DFT results

Task: estimate the r2SCAN+rVV10 on r2SCAN geometries result for one impact of a neutral 5 eV O atom on rearranged amorphous Si3N4 with NH2 and NH groups (perpendicular impact, aimed 1.12 Å laterally from a N atom lying 4.2 Å beneath the top and 0.41 Å from a Si atom 5.2 Å beneath the top, 0 K slab) (remark: not checked against measurements; one trajectory, not a mean; a learned potential made the glass).
Answer: lasting energy change (of the relaxed slab holding the O and whatever left it, at rest, over the untouched slab and the free projectile) -1.56 eV

Q: What does DFT (r2SCAN) give for one impact of a neutral 75 eV Ar atom on bromine-terminated silicon (100) in the 2×1 reconstruction (one Br at each end of every dimer) (at normal incidence, aiming point 0.1 Å from the highest-lying atom (Br), impact line 0.10 Å from Br 2.1 Å higher than the top and 0.70 Å from Si at the top, slab temperature 0 K) (remark: not checked against measurements; the slab is thin for this impact; not converged with the k-mesh; one trajectory, not a mean)?
A: The lasting energy change (of the relaxed slab and whatever left it, at rest, over the untouched slab and the free projectile) is 16.77 eV.

Q: What does r2SCAN+rVV10 on r2SCAN geometries give for one impact of a neutral 50 eV Ar atom on p(2×1)-O/Mo(110) with O at 0.5 ML in 3-fold hollow sites (normal incidence, aim point 0.1 Å from the highest-lying Mo, line–atom distances 1.77 Å (O, 1.1 Å above top) and 1.78 Å (O, 1.1 Å above top), 0 K slab) (remark: not checked against measurements; one trajectory, not a mean)?
A: The lasting energy change (of the relaxed slab and whatever left it, at rest, over the untouched slab and the free projectile) is 0.90 eV.

Task: estimate the RPBE on r2SCAN geometries result for one impact of a neutral 25 eV Cl atom on amorphous InGaZnO4 (bare surface) (perpendicular impact, aimed 0.86 Å laterally from an O atom lying 2.0 Å beneath the top and 1.02 Å from a Zn atom 2.0 Å beneath the top, 0 K slab) (remark: not checked against measurements; one trajectory, not a mean; a learned potential made the glass).
Answer: lasting energy change (of the relaxed slab holding the Cl and whatever left it, at rest, over the untouched slab and the free projectile) 2.54 eV

Q: What does PBEsol on r2SCAN geometries give for one impact of a neutral 25 eV He atom on bare (100) face of W (normal incidence, impact line 1.45 Å from one top W atom and 1.70 Å from another top W atom, slab at 0 K) (remark: not checked against measurements; one trajectory, not a mean; too near zero to tell its sign)?
A: The lasting energy change (of the relaxed slab and whatever left it, at rest, over the untouched slab and the free projectile) is -0.11 eV.